Relaxed structures from a DFT study of these cases:
- N on O's site with added F near the interface of amorphous SiO2 on amorphous InGaZnO4
- N on O's site near the interface of amorphous SiO2 on amorphous InGaZnO4

They can include metastable forms and reference structures, such as a clean host or a free molecule. Learned potentials proposed many of the starting structures, and made any amorphous part.

A periodic cell (FGa20In20NO149Si35Zn20, charge +5, net moment 1 μB), relaxed in r2SCAN:
246
Lattice="11 0 0 0 11 0 0 0 26.3236" pbc="T T T"
O 6.951 4.434 0.021
Si 9.339 10.014 0.15
O 6.684 1.787 0.346
O 7.639 9.887 0.259
Zn 8.819 2.019 0.383
Zn 0.486 5.572 0.391
O 4.563 10.168 0.394
O 4.668 3.708 0.522
O 1.607 7.237 0.528
O 9.786 0.458 0.599
O 2.145 2.49 0.599
Ga 6.235 0.056 0.698
In 5.479 5.711 0.894
O 9.599 5.885 0.883
O 1.885 10.298 0.878
O 6.701 7.378 1.155
O 10.041 8.933 1.199
Zn 3.039 3.84 1.808
Ga 0.817 8.423 1.769
In 8.683 7.404 1.853
In 1.903 1.049 2.044
O 9.009 3.116 2.005
O 1.048 4.568 2.086
Zn 4.514 9.442 2.505
O 6 10.867 2.515
O 4.255 5.382 2.619
Ga 10.633 3.483 2.689
O 2.408 8.393 2.872
O 10.795 7.251 3.006
Zn 7.754 2.338 3.144
O 0.406 1.882 3.217
O 5.934 2.821 3.186
O 3.102 2.505 3.347
O 3.313 10.857 3.278
Zn 3.626 6.983 3.576
O 8.141 8.549 3.628
Zn 0.76 5.732 3.665
Ga 5.45 4.483 3.773
O 6.901 5.633 3.844
Zn 7.323 10.267 3.821
O 0.184 9.829 3.855
In 4.9 1.178 3.952
O 5.029 8.277 4.148
Ga 2.044 9.786 4.113
O 8.462 0.842 4.222
O 10.286 4.398 4.364
In 10.524 0.662 4.654
Zn 6.775 7.431 4.696
In 9.965 8.252 4.666
O 2.341 6.035 4.811
Ga 2.437 2.211 5.055
In 8.343 4.893 5.165
O 1.63 0.557 5.316
O 6.088 10.949 5.27
O 4.633 4.572 5.438
O 7.142 3.227 5.631
O 8.597 6.93 5.741
O 2.564 8.95 5.694
O 4.081 1.833 5.873
Zn 5.069 9.321 5.933
O 0.103 7.255 6.146
Ga 1.888 7.318 6.089
O 1.701 3.532 6.153
Zn 10.747 3.59 6.188
In 7.731 1.287 6.254
O 9.984 1.797 6.328
Ga 3.031 4.872 6.316
O 10.782 10.008 6.594
Ga 5.556 3.556 6.707
F 8.082 10.079 6.694
O 6.171 7.942 6.957
O 9.334 4.686 7.143
In 2.057 10.462 7.071
Ga 9.82 6.509 7.27
O 2.765 6.405 7.403
O 4.163 10.118 7.54
Ga 4.343 0.965 7.614
O 5.944 1.854 7.589
O 6.402 4.947 7.711
O 3.768 3.899 7.877
Ga 7.561 8.724 7.868
N 10.566 9.882 7.873
O 2.529 1.172 8.172
Zn 10.116 1.726 8.331
O 8.251 2.219 8.327
Zn 5.617 6.661 8.395
O 9.007 7.734 8.413
Ga 2.264 2.93 8.537
Ga 7.836 4.06 8.516
O 0.778 9.546 8.522
O 9.821 10.722 8.49
O 0.424 3.138 8.814
O 0.184 6.109 8.785
Ga 6.598 1.614 9.399
In 2.237 6.768 9.422
O 6.965 9.492 9.431
O 4.197 7.689 9.486
O 4.898 0.714 9.646
Zn 4.719 4.161 9.802
Ga 10.682 4.556 9.757
In 4.808 9.617 9.796
O 6.496 3.411 9.938
O 8.852 4.866 9.854
Zn 10.168 7.465 9.944
O 3.099 3.01 10.24
O 6.26 6.314 10.395
Zn 1.055 9.857 10.584
O 3.462 5.556 10.662
O 7.607 0.932 10.75
O 0.959 7.876 10.771
In 8.453 10.099 10.847
O 2.916 10.166 11.014
O 10.463 10.757 10.991
In 3.437 1.226 11.241
Ga 7.838 5.798 11.167
O 0.533 5.011 11.351
Ga 4.765 6.78 11.401
O 9.735 2.682 11.483
O 9.071 7.141 11.521
Zn 2.287 4.136 11.603
In 7.627 2.652 11.905
Ga 10.71 1.231 12.145
O 1.478 1.856 12.111
O 5.484 2.137 12.143
O 4.91 8.591 12.059
O 7.516 4.638 12.567
In 0.466 6.885 12.613
Zn 10.38 4.037 12.701
O 7.739 9.564 12.708
O 4.711 5.79 13.097
In 3.036 9.328 13.085
O 2.434 7.066 13.344
Zn 8.658 7.933 13.334
O 3.636 0.851 13.374
O 9.945 0.141 13.528
O 2.502 4.344 13.514
Ga 6.005 9.187 13.549
Si 5.169 1.433 13.591
O 10.494 8.47 13.581
O 10.2 5.655 13.727
O 6.097 0.106 13.805
O 1.376 10.27 13.764
Si 3.269 5.747 13.93
Zn 8.018 0.22 14.082
O 8.23 2.197 14.06
O 10.86 2.703 14.056
In 6.075 4.369 14.122
In 2 2.213 14.158
Si 10.867 9.938 14.184
O 6.97 7.763 14.332
O 5.241 2.608 14.667
O 4.364 9.155 14.671
Si 9.522 2.601 15.016
Si 9.881 5.544 15.343
O 3.605 5.761 15.495
O 9.219 4.087 15.587
O 6.55 5.462 15.678
O 8.859 6.745 15.705
Si 7.224 6.891 15.727
O 10.417 9.977 15.739
O 2.134 2.18 16.109
O 0.285 5.707 16.09
O 9.855 1.545 16.18
Si 4.205 9.764 16.219
O 2.887 10.668 16.395
O 5.522 10.651 16.391
O 8.003 10.836 16.465
Si 9.621 0.02 16.699
O 4.567 3.802 16.989
Si 3.775 5.196 17.039
O 6.691 7.712 16.99
Si 2.578 1.081 17.193
O 4.234 8.58 17.289
Si 6.651 0.247 17.355
O 6.453 1.851 17.418
O 2.284 5.039 17.642
Si 0.759 5.577 17.64
Si 5.099 2.611 17.943
Si 5.368 7.619 17.944
O 3.917 1.504 18.008
O 4.674 6.171 17.961
O 10.038 10.773 18.212
O 1.403 0.876 18.267
O 0.688 7.063 18.272
O 10.733 4.588 18.405
O 6.615 10.601 18.834
Si 0.027 0.739 19.086
O 10.181 2.112 19.187
O 5.471 3.209 19.395
O 5.89 8.124 19.389
Si 10.444 3.62 19.675
Si 1.219 7.444 19.747
O 2.687 8.127 19.664
Si 5.976 9.645 19.989
O 3.213 4.143 20.346
O 4.434 9.988 20.368
O 0.328 0.116 20.53
O 0.233 8.48 20.498
O 0.754 3.533 20.604
Si 4.777 3.936 20.643
O 9.19 4.16 20.577
O 1.341 6.073 20.587
O 5.377 5.424 20.894
Si 3.401 8.871 20.92
Si 1.843 4.615 21.036
O 6.79 9.749 21.372
Si 0.671 9.786 21.37
O 2.244 9.64 21.75
O 4.109 7.701 21.821
O 4.962 3.038 21.98
Si 8.864 3.957 22.144
Si 5.077 6.442 22.109
O 7.552 3.064 22.398
O 6.521 7.027 22.52
O 2.001 4.666 22.639
O 6.108 0.86 22.848
O 10.872 9.858 22.759
Si 6.14 2.458 22.911
O 10.182 3.337 22.852
O 8.972 8.045 22.875
Si 6.778 10.394 22.872
O 8.611 5.383 22.96
Si 7.949 6.858 23.198
O 8.352 10.601 23.238
O 4.448 5.539 23.343
Si 9.49 9.482 23.449
Si 3.017 4.929 23.839
O 6.041 9.511 24.016
Si 10.592 3.288 24.409
O 5.848 2.917 24.452
O 0.759 2.2 24.682
O 3.054 3.507 24.659
O 2.429 6.132 24.784
O 7.687 6.845 24.826
O 10.925 4.764 25.043
O 9.749 9.392 25.048
O 2.956 0.738 25.196
O 9.145 3.019 25.155
O 2.779 8.936 25.165
Si 2.258 2.239 25.302
In 8.743 5.116 25.512
In 6.308 8.304 25.594
Si 2.809 7.394 25.711
Si 5.969 3.149 26.029
Si 3.029 10.315 25.996
O 4.373 7.196 26.197

A periodic cell (FGa20In20NO149Si35Zn20, charge +5, net moment 1 μB), relaxed in r2SCAN:
246
Lattice="11 0 0 0 11 0 0 0 26.3236" pbc="T T T"
O 6.944 4.449 0.017
Si 9.348 10.035 0.133
O 7.644 9.908 0.257
O 6.703 1.803 0.4
Zn 8.849 2.035 0.38
Zn 0.505 5.638 0.394
O 4.577 10.193 0.369
O 1.63 7.293 0.542
O 9.798 0.472 0.608
O 2.163 2.497 0.632
O 4.676 3.71 0.561
Ga 6.235 0.066 0.722
In 5.48 5.726 0.915
O 9.615 5.886 0.901
O 1.913 10.303 0.898
O 6.713 7.387 1.148
O 10.067 8.947 1.152
In 8.71 7.438 1.814
Ga 0.884 8.533 1.787
Zn 3.054 3.852 1.866
O 9.074 3.148 1.986
In 1.957 1.057 2.077
O 1.097 4.618 2.076
Zn 4.462 9.433 2.548
O 5.962 10.837 2.53
Ga 10.683 3.546 2.684
O 4.29 5.394 2.658
O 2.545 8.44 2.879
O 10.882 7.307 2.97
Zn 7.78 2.387 3.082
O 0.478 1.952 3.237
O 5.961 2.814 3.213
O 3.121 2.514 3.417
O 3.321 10.906 3.353
O 8.184 8.57 3.572
Zn 0.827 5.795 3.655
Zn 3.686 6.995 3.656
O 0.283 9.877 3.704
Ga 5.491 4.483 3.798
O 6.944 5.626 3.848
Zn 7.36 10.278 3.763
In 4.945 1.178 4.005
O 8.467 0.876 4.136
O 5.101 8.282 4.222
Ga 2.086 9.801 4.182
O 10.335 4.467 4.347
In 10.51 0.696 4.541
In 10.008 8.29 4.605
Zn 6.85 7.446 4.673
O 2.366 6.051 4.841
Ga 2.408 2.111 5.101
In 8.386 4.915 5.189
O 6.225 10.94 5.298
O 1.529 0.487 5.473
O 4.674 4.537 5.457
O 7.168 3.267 5.678
O 8.635 6.96 5.702
O 2.636 8.953 5.718
O 4.046 1.705 5.89
Zn 5.152 9.335 5.985
O 0.14 7.35 6.117
In 7.742 1.312 6.23
O 9.944 1.896 6.218
O 1.745 3.486 6.212
Zn 10.794 3.673 6.152
Ga 1.929 7.34 6.168
O 9.672 10.029 6.175
Ga 3.063 4.857 6.299
Ga 5.61 3.61 6.779
O 6.294 8.027 7.031
N 10.648 10.097 7.001
O 9.388 4.765 7.158
Ga 9.846 6.628 7.26
In 2.101 10.331 7.254
O 2.83 6.351 7.399
Ga 4.368 0.982 7.642
O 5.953 1.905 7.625
O 4.285 10.143 7.587
F 7.656 10.684 7.723
O 6.444 4.983 7.783
O 3.845 3.867 7.872
O 10.491 10.835 7.98
Ga 7.543 8.832 8.084
Zn 10.141 1.876 8.203
O 2.559 1.145 8.297
O 8.298 2.28 8.395
Zn 5.673 6.709 8.413
O 9.122 7.959 8.377
Ga 2.302 2.956 8.497
Ga 7.87 4.098 8.582
O 1.583 8.912 8.597
O 0.466 3.2 8.786
O 0.174 6.217 8.759
In 2.251 7.033 9.335
Ga 6.668 1.568 9.4
O 4.317 7.691 9.504
O 4.918 0.74 9.745
Ga 10.731 4.661 9.679
Zn 4.758 4.205 9.802
O 6.886 9.173 9.769
In 4.775 9.644 9.822
O 8.892 4.947 9.877
O 6.521 3.354 10.01
Zn 10.189 7.561 9.96
O 3.101 3.053 10.248
Zn 1.016 9.716 10.28
O 6.227 6.154 10.424
O 3.406 5.641 10.586
O 10.346 10.596 10.689
O 7.528 0.834 10.861
O 0.921 7.83 10.922
In 3.144 1.146 11.037
O 2.855 10.082 11.013
In 8.342 9.928 11.06
Ga 7.868 5.887 11.178
O 0.493 4.985 11.34
Ga 4.745 6.791 11.336
O 9.754 2.6 11.394
Zn 2.323 4.286 11.524
O 8.939 7.369 11.503
Ga 10.62 1.039 11.873
In 7.738 2.679 11.859
O 1.323 1.707 12.001
O 4.866 8.551 12.103
O 5.719 2.629 12.589
Zn 10.433 3.941 12.636
O 7.7 4.689 12.563
In 0.438 6.833 12.657
O 4.665 5.74 13.049
In 2.934 9.164 13.013
O 7.7 9.565 12.993
O 3.622 1.103 13.135
O 9.951 0.085 13.355
O 2.404 7.009 13.397
O 2.459 4.297 13.459
Zn 8.629 7.877 13.514
Si 5.108 1.494 13.63
O 10.484 8.438 13.624
Ga 5.91 9.154 13.609
O 10.18 5.588 13.7
O 5.98 0.16 13.759
O 1.4 10.254 13.796
In 6.114 4.401 13.934
Si 3.248 5.673 13.915
In 1.89 2.156 14.031
Zn 7.957 0.231 14.114
O 8.24 2.163 14.063
O 10.854 2.757 14.112
Si 10.861 9.939 14.128
O 6.796 7.633 14.323
O 4.265 9.184 14.648
O 5.119 2.666 14.779
Si 9.505 2.61 15.025
Si 9.835 5.509 15.304
O 3.592 5.669 15.479
O 9.153 4.08 15.604
O 6.512 5.31 15.639
O 8.777 6.721 15.577
Si 7.127 6.77 15.695
O 10.362 10.034 15.668
O 2.314 2.101 15.957
O 0.209 5.706 16.094
O 9.827 1.562 16.198
Si 4.147 9.711 16.222
O 5.476 10.602 16.371
O 7.962 10.836 16.427
O 2.827 10.58 16.479
Si 9.584 0.031 16.674
O 4.537 3.729 17.013
Si 3.724 5.12 17.024
O 6.661 7.555 17.005
Si 2.557 1.057 17.153
O 4.225 8.494 17.249
Si 6.608 0.195 17.339
O 6.396 1.795 17.43
O 2.222 4.956 17.599
Si 0.71 5.535 17.631
Si 5.327 7.529 17.946
O 3.863 1.453 18.039
Si 5.055 2.549 17.989
O 4.601 6.095 17.969
O 1.295 0.994 18.139
O 9.999 10.762 18.185
O 0.681 7.018 18.269
O 10.687 4.554 18.41
O 6.6 10.525 18.802
Si 10.987 0.748 19.043
O 10.11 2.091 19.226
O 5.433 3.161 19.427
O 5.852 8.065 19.379
Si 10.403 3.601 19.695
Si 1.201 7.408 19.744
O 2.675 8.08 19.658
Si 5.949 9.591 19.97
O 4.409 9.954 20.331
O 0.387 0.092 20.444
O 3.188 4.123 20.368
O 0.217 8.461 20.474
O 0.727 3.512 20.606
O 9.162 4.157 20.601
O 1.309 6.048 20.601
Si 4.751 3.917 20.672
O 5.36 5.405 20.897
Si 3.386 8.839 20.908
Si 1.814 4.592 21.055
Si 0.665 9.774 21.328
O 6.757 9.719 21.352
O 2.229 9.609 21.735
O 4.106 7.687 21.816
O 4.944 3.038 22.017
Si 5.072 6.427 22.114
Si 8.85 3.958 22.172
O 7.538 3.066 22.437
O 6.517 7.006 22.523
O 1.979 4.653 22.658
O 10.843 9.888 22.699
O 6.083 0.849 22.822
Si 6.757 10.383 22.847
Si 6.126 2.445 22.939
O 10.182 3.348 22.864
O 8.963 8.056 22.863
O 8.61 5.39 22.977
Si 7.947 6.867 23.207
O 8.333 10.615 23.184
O 4.431 5.535 23.346
Si 9.475 9.506 23.414
Si 2.997 4.942 23.855
O 6.044 9.494 23.995
Si 10.595 3.317 24.423
O 5.834 2.868 24.49
O 0.757 2.228 24.713
O 3.047 3.534 24.693
O 2.417 6.162 24.784
O 7.697 6.868 24.835
O 9.743 9.45 25.011
O 10.925 4.793 25.055
O 2.943 0.758 25.204
O 9.142 3.044 25.157
O 2.792 8.959 25.157
Si 2.256 2.261 25.334
In 8.745 5.135 25.531
In 6.301 8.321 25.602
Si 2.817 7.42 25.713
Si 3.043 10.332 25.993
Si 5.972 3.15 26.061
O 4.383 7.203 26.185

A periodic cell (FGa20In20NO149Si35Zn20, charge +6), relaxed in r2SCAN:
246
Lattice="11 0 0 0 11 0 0 0 26.3236" pbc="T T T"
O 6.964 4.403 0.018
Si 9.352 10.009 0.128
Zn 8.849 1.985 0.328
Zn 0.531 5.555 0.331
O 7.654 9.869 0.273
O 6.698 1.754 0.386
O 4.544 10.141 0.379
O 4.687 3.671 0.548
O 1.653 7.207 0.475
O 9.814 0.439 0.617
O 2.168 2.443 0.586
Ga 6.22 0.014 0.699
In 5.49 5.678 0.904
O 9.641 5.824 0.864
O 1.875 10.227 0.851
O 6.715 7.347 1.129
O 10.083 8.912 1.135
In 8.722 7.395 1.725
Ga 0.89 8.44 1.66
Zn 3.056 3.793 1.818
O 9.031 3.117 1.933
In 1.881 1.014 2.018
O 1.097 4.563 2.041
Zn 4.41 9.42 2.467
O 5.92 10.803 2.515
Ga 10.641 3.529 2.623
O 4.276 5.348 2.64
O 2.524 8.365 2.807
O 10.916 7.261 2.916
Zn 7.728 2.349 2.998
O 0.412 1.921 3.164
O 5.919 2.737 3.25
O 3.225 10.857 3.303
O 3.106 2.481 3.39
O 8.184 8.555 3.492
Zn 0.857 5.746 3.608
Zn 3.702 6.956 3.625
Zn 7.332 10.258 3.736
Ga 5.451 4.416 3.793
O 6.899 5.577 3.782
O 0.182 9.835 3.781
In 4.869 1.101 4.008
O 8.419 0.865 4.131
Ga 2.009 9.694 4.057
O 5.072 8.273 4.211
O 10.302 4.461 4.288
In 10.45 0.699 4.521
Zn 6.816 7.423 4.469
In 9.987 8.203 4.536
O 2.379 6.053 4.833
Ga 2.365 2.164 5.056
In 8.37 4.936 5.131
O 6.206 10.917 5.282
O 1.391 0.596 5.399
O 4.6 4.451 5.446
O 7.148 3.336 5.669
O 8.557 6.985 5.664
O 2.548 8.966 5.664
O 3.879 1.442 5.905
O 0.089 7.212 6.041
Zn 5.222 9.31 6.007
Zn 10.759 3.679 6.086
Ga 1.873 7.338 6.11
In 7.697 1.368 6.192
O 9.904 1.897 6.214
O 1.701 3.528 6.151
Ga 3.019 4.877 6.332
O 9.978 9.93 6.425
Ga 5.618 3.702 6.801
In 2.302 10.601 6.958
O 9.367 4.783 7.134
Ga 9.785 6.63 7.235
O 6.227 8.051 7.174
O 2.746 6.428 7.424
N 10.584 10.111 7.495
O 5.932 1.977 7.557
O 4.253 10.109 7.604
F 7.647 10.659 7.621
Ga 4.42 0.977 7.747
O 6.422 5.063 7.791
O 0.639 9.425 7.767
O 3.781 3.934 7.885
Ga 7.526 8.847 8.148
Zn 10.142 1.99 8.184
O 2.571 1.165 8.325
O 8.279 2.332 8.331
O 10.228 10.945 8.321
O 9.122 7.974 8.362
Zn 5.594 6.747 8.501
Ga 2.314 2.957 8.58
Ga 7.853 4.148 8.557
O 0.478 3.246 8.842
O 0.166 6.239 8.793
Ga 6.724 1.62 9.353
In 2.213 6.827 9.448
O 5.013 0.726 9.637
O 4.157 7.727 9.574
Ga 10.689 4.677 9.737
O 6.943 9.219 9.848
Zn 4.779 4.24 9.911
O 8.855 5.001 9.859
In 4.827 9.631 9.912
O 6.539 3.401 9.971
Zn 10.117 7.546 9.988
O 3.157 3.072 10.274
O 6.127 6.176 10.461
O 3.374 5.606 10.723
O 7.635 0.889 10.767
O 0.92 7.963 10.79
O 10.413 10.766 10.906
Zn 1.07 9.906 11.046
In 8.412 10.041 11.143
O 2.982 10.222 11.058
In 3.467 1.277 11.23
Ga 7.774 5.827 11.201
O 0.489 5.078 11.371
O 9.671 2.74 11.453
Ga 4.687 6.796 11.481
O 8.909 7.265 11.502
Zn 2.229 4.159 11.608
In 7.57 2.628 11.915
Ga 10.66 1.293 12.059
O 1.45 1.893 12.071
O 5.413 2.095 12.153
O 4.921 8.588 12.154
O 7.527 4.629 12.596
Zn 10.262 4.109 12.675
In 0.528 6.916 12.655
O 7.777 9.544 13.029
O 4.694 5.744 13.133
In 3.147 9.469 13.179
O 9.901 0.18 13.435
O 3.564 0.827 13.412
O 2.462 7.08 13.399
O 1.272 10.192 13.405
O 2.445 4.367 13.532
Zn 8.636 7.775 13.46
Si 5.104 1.413 13.62
O 10.434 8.46 13.555
O 10.149 5.73 13.724
Ga 6.019 9.117 13.671
O 6.02 0.087 13.825
O 10.812 2.755 14.009
Si 3.259 5.738 13.972
O 8.183 2.199 14.084
In 1.941 2.297 14.138
Si 10.808 9.959 14.062
Zn 7.941 0.236 14.248
In 6.075 4.362 14.165
O 6.88 7.569 14.34
O 5.187 2.611 14.667
O 4.386 9.082 14.769
Si 9.5 2.625 14.997
Si 9.876 5.561 15.352
O 3.623 5.726 15.529
O 9.21 4.107 15.575
O 10.498 10.049 15.647
O 8.841 6.751 15.736
O 6.595 5.338 15.788
Si 7.194 6.801 15.781
O 2.131 2.157 16.08
O 0.29 5.711 16.078
O 9.868 1.571 16.152
Si 4.225 9.738 16.297
O 5.565 10.599 16.426
O 2.904 10.652 16.367
O 8.043 10.834 16.43
Si 9.676 0.036 16.652
O 4.576 3.772 17.023
O 6.646 7.674 16.998
Si 3.771 5.156 17.073
Si 2.59 1.071 17.169
Si 6.694 0.216 17.377
O 6.479 1.817 17.43
O 4.225 8.586 17.394
O 2.269 4.988 17.642
Si 0.756 5.555 17.636
O 3.939 1.464 17.981
Si 5.121 2.575 17.959
O 4.649 6.145 18.001
Si 5.355 7.583 17.997
O 1.424 0.87 18.249
O 10.082 10.75 18.157
O 0.706 7.036 18.277
O 10.713 4.566 18.377
O 6.681 10.551 18.843
Si 0.047 0.719 19.063
O 10.182 2.081 19.156
O 5.49 3.155 19.416
O 5.931 8.076 19.423
Si 10.442 3.59 19.647
O 2.708 8.082 19.678
Si 1.236 7.409 19.756
Si 6.01 9.607 20
O 3.233 4.124 20.323
O 4.463 9.954 20.35
O 0.342 0.088 20.5
O 0.254 8.454 20.5
O 0.766 3.499 20.556
Si 4.793 3.912 20.647
O 9.19 4.125 20.552
O 1.345 6.036 20.594
O 5.401 5.401 20.889
Si 3.425 8.847 20.92
Si 1.855 4.572 21.014
O 6.809 9.713 21.387
Si 0.694 9.768 21.355
O 2.268 9.632 21.736
O 4.134 7.683 21.831
O 4.959 3.031 21.998
Si 8.872 3.937 22.121
Si 5.098 6.416 22.107
O 7.552 3.063 22.402
O 6.533 7 22.548
O 2.018 4.586 22.619
O 10.893 9.855 22.743
O 6.113 0.846 22.82
O 10.197 3.308 22.812
Si 6.146 2.441 22.913
O 8.645 5.371 22.933
O 8.981 8.047 22.853
Si 6.797 10.389 22.87
Si 7.983 6.843 23.186
O 8.372 10.614 23.214
O 4.461 5.5 23.327
Si 9.503 9.487 23.419
Si 3.035 4.875 23.811
O 6.069 9.525 24.035
Si 10.606 3.257 24.367
O 5.862 2.86 24.47
O 0.769 2.171 24.665
O 3.076 3.467 24.656
O 2.438 6.087 24.742
O 7.747 6.827 24.823
O 10.934 4.73 25.01
O 9.751 9.408 25.019
O 9.152 2.983 25.105
O 2.804 8.895 25.116
O 2.94 0.692 25.172
Si 2.267 2.202 25.284
In 8.758 5.069 25.49
In 6.325 8.259 25.561
Si 2.847 7.349 25.652
Si 5.983 3.112 26.042
Si 3.028 10.268 25.957
O 4.407 7.146 26.142

A periodic cell (FGa20In20NO149Si35Zn20, charge +4), relaxed in r2SCAN:
246
Lattice="11 0 0 0 11 0 0 0 26.3236" pbc="T T T"
O 6.932 4.453 0.021
Si 9.328 10.02 0.147
O 7.627 9.9 0.251
O 6.683 1.806 0.356
Zn 8.815 2.04 0.41
Zn 0.47 5.598 0.416
O 4.564 10.197 0.374
O 4.653 3.721 0.533
O 1.598 7.266 0.533
O 9.777 0.47 0.573
O 2.135 2.533 0.611
Ga 6.23 0.075 0.699
In 5.457 5.729 0.898
O 9.582 5.918 0.886
O 1.894 10.348 0.871
O 6.699 7.382 1.146
O 10.028 8.951 1.21
Zn 3.029 3.877 1.848
Ga 0.799 8.426 1.8
In 8.664 7.416 1.895
In 1.922 1.077 2.049
O 9.023 3.132 2.023
O 1.051 4.621 2.114
Zn 4.481 9.482 2.536
O 5.982 10.887 2.507
O 4.261 5.415 2.634
Ga 10.64 3.531 2.71
O 2.363 8.451 2.905
O 10.768 7.264 3.01
O 0.422 1.918 3.217
Zn 7.764 2.387 3.189
O 5.945 2.881 3.162
O 3.288 10.893 3.314
O 3.097 2.517 3.361
Zn 3.604 7.026 3.593
Zn 0.765 5.779 3.737
O 8.119 8.56 3.66
Ga 5.481 4.537 3.789
Zn 7.298 10.281 3.832
In 4.908 1.233 3.923
O 6.936 5.68 3.88
O 0.152 9.848 3.943
O 5.017 8.309 4.121
O 8.452 0.853 4.219
Ga 2.025 9.838 4.197
O 10.275 4.444 4.368
In 10.521 0.717 4.635
In 9.952 8.246 4.692
O 2.359 6.097 4.83
Zn 6.756 7.458 4.777
Ga 2.429 2.181 5.08
In 8.341 4.929 5.248
O 6.053 10.991 5.239
O 1.607 0.542 5.426
O 4.68 4.624 5.45
O 7.136 3.24 5.625
O 2.612 9.004 5.734
O 4.116 1.896 5.846
O 8.625 6.962 5.803
Zn 5.022 9.353 5.902
O 1.728 3.565 6.101
O 0.154 7.217 6.1
Zn 10.788 3.641 6.167
Ga 1.94 7.378 6.183
In 7.734 1.32 6.265
O 9.964 1.857 6.288
Ga 3.056 4.891 6.291
Ga 5.563 3.579 6.741
F 7.968 10.148 6.72
O 10.613 9.8 6.755
O 6.191 7.929 6.854
O 9.392 4.709 7.169
Ga 9.892 6.556 7.315
In 2.02 10.4 7.277
O 2.861 6.383 7.396
Ga 4.373 0.992 7.515
O 4.253 10.164 7.54
O 5.984 1.841 7.624
O 6.485 4.957 7.698
N 10.19 10.422 7.73
Ga 7.56 8.695 7.833
O 3.862 3.913 7.872
O 0.097 0.175 8.247
O 2.649 1.224 8.212
Zn 10.185 1.957 8.344
O 8.31 2.2 8.342
Zn 5.595 6.632 8.308
O 9.051 7.808 8.419
Ga 2.393 2.981 8.605
Ga 7.868 4.042 8.568
O 1.608 8.897 8.599
O 0.556 3.265 8.806
O 0.195 6.203 8.787
Ga 6.603 1.549 9.448
In 2.272 7.036 9.35
O 6.926 9.43 9.395
O 4.37 7.673 9.459
Ga 10.759 4.662 9.732
In 4.765 9.641 9.717
O 4.913 0.717 9.782
O 6.57 3.355 9.937
Zn 4.83 4.242 9.905
O 8.907 4.873 9.877
Zn 10.181 7.526 10.001
O 3.194 3.061 10.319
Zn 1.065 9.691 10.329
O 6.194 6.067 10.412
O 3.396 5.671 10.62
O 7.617 0.824 10.781
O 10.377 10.515 10.771
O 0.916 7.796 10.94
In 8.34 9.899 10.889
O 2.894 10.082 11.016
In 3.279 1.153 11.165
Ga 7.841 5.785 11.178
O 9.784 2.549 11.4
O 0.519 4.967 11.385
Ga 4.768 6.772 11.378
O 8.872 7.302 11.458
Zn 2.355 4.283 11.573
Ga 10.672 0.999 11.911
In 7.74 2.621 11.877
O 1.382 1.679 12.031
O 4.909 8.535 12.078
O 5.7 2.443 12.367
O 7.665 4.62 12.581
Zn 10.431 3.908 12.651
In 0.486 6.808 12.708
O 7.722 9.552 12.82
In 2.984 9.176 13.017
O 4.706 5.708 13.072
O 3.658 1.04 13.244
O 9.988 0.074 13.41
O 2.454 7.009 13.396
Zn 8.623 7.881 13.411
O 2.492 4.301 13.501
Si 5.19 1.514 13.63
O 10.47 8.404 13.622
Ga 5.952 9.19 13.572
O 6.045 0.127 13.737
O 10.167 5.571 13.697
O 1.408 10.181 13.806
Si 3.295 5.678 13.941
Zn 8.005 0.206 13.996
In 6.091 4.226 14.01
O 8.282 2.141 14.054
In 1.958 2.157 14.088
O 10.892 2.737 14.113
Si 10.872 9.892 14.155
O 6.869 7.718 14.325
O 4.307 9.185 14.641
O 5.221 2.55 14.84
Si 9.545 2.578 15.025
Si 9.825 5.491 15.306
O 3.582 5.716 15.512
O 9.175 4.046 15.608
O 6.485 5.364 15.588
O 8.783 6.693 15.617
Si 7.137 6.796 15.675
O 10.373 9.979 15.695
O 2.145 2.142 16.051
O 0.211 5.703 16.082
O 9.866 1.526 16.194
Si 4.175 9.755 16.198
O 2.853 10.635 16.42
O 5.504 10.632 16.369
O 7.984 10.826 16.474
Si 9.601 0.003 16.685
O 6.658 7.586 16.985
O 4.519 3.786 17.064
Si 3.724 5.167 17.057
Si 2.558 1.073 17.169
Si 6.627 0.231 17.34
O 4.229 8.555 17.252
O 6.434 1.831 17.442
O 2.217 5.02 17.635
Si 0.697 5.562 17.625
Si 5.334 7.58 17.931
O 3.893 1.467 18.008
Si 5.073 2.576 17.962
O 4.593 6.158 17.992
O 1.375 0.909 18.247
O 10.037 10.745 18.195
O 0.631 7.048 18.265
O 10.68 4.572 18.408
O 6.589 10.575 18.817
Si 0.009 0.728 19.067
O 10.147 2.09 19.201
O 5.447 3.144 19.431
O 5.861 8.105 19.371
O 2.644 8.129 19.634
Si 10.408 3.602 19.677
Si 1.182 7.432 19.728
Si 5.946 9.627 19.969
O 4.404 9.973 20.347
O 3.187 4.117 20.354
O 0.321 0.097 20.507
O 0.199 8.461 20.497
O 0.721 3.531 20.606
O 9.158 4.138 20.587
O 1.328 6.065 20.571
Si 4.752 3.905 20.654
O 5.356 5.394 20.887
Si 3.37 8.856 20.892
Si 1.818 4.608 21.031
O 6.756 9.745 21.357
Si 0.646 9.77 21.357
O 2.219 9.616 21.739
O 4.083 7.681 21.781
O 4.932 3.032 22.008
Si 5.059 6.432 22.085
Si 8.839 3.95 22.157
O 7.53 3.054 22.42
O 6.504 7.022 22.482
O 1.977 4.681 22.635
O 10.848 9.854 22.748
O 6.086 0.852 22.857
Si 6.116 2.45 22.93
O 10.163 3.347 22.87
O 8.953 8.038 22.869
Si 6.753 10.382 22.859
O 8.586 5.382 22.956
Si 7.92 6.857 23.187
O 8.329 10.591 23.223
O 4.429 5.552 23.334
Si 9.469 9.476 23.444
Si 2.991 4.964 23.834
O 6.024 9.487 23.995
Si 10.579 3.315 24.427
O 5.824 2.909 24.47
O 0.75 2.231 24.697
O 3.033 3.554 24.67
O 2.409 6.185 24.759
O 7.648 6.847 24.811
O 9.729 9.387 25.043
O 10.915 4.794 25.055
O 2.957 0.784 25.194
O 9.136 3.046 25.179
O 2.768 8.973 25.164
Si 2.25 2.28 25.317
In 8.725 5.143 25.525
In 6.292 8.319 25.603
Si 2.792 7.43 25.709
Si 5.956 3.162 26.044
Si 3.028 10.355 25.991
O 4.354 7.216 26.194
